Calculated properties

PBEsol predicts that monoclinic Al₄SrO₇ (space group C2/c, #15) (uniaxial strain ∥ [010]: -1%) has an energy relative to the unstrained cell of 0.628 meV/atom and a uniaxial stress, positive in tension of -1.526 GPa.